## dehydrated amorphous SiO2 with 1.4 free OH groups per nm² and strained, exposed Si atoms, reaction GeCl4 → GeCl3* + Cl* (opening one of the surface's Si-O bonds), 1.45 nm² supercell, gas pressure 10 Pa
transition-state theory on r²SCAN+rVV10 results
remark: this method missed its lab check on sticking probabilities; one patch of a glass that a learned potential made; the product can fall back, so it assumes a further step that takes 1 s; the slab has a lower form; with estimated vibrations
log10 of the net rate per site in s⁻¹ at 150 °C, for this reaction in the absence of competing ones: -1.7
log10 of the net rate per site in s⁻¹ at 250 °C, for this reaction in the absence of competing ones: -3.9
log10 of the net rate per site in s⁻¹ at 350 °C, for this reaction in the absence of competing ones: -5.3
log10 of the net rate per site in s⁻¹ at 450 °C, for this reaction in the absence of competing ones: -6.3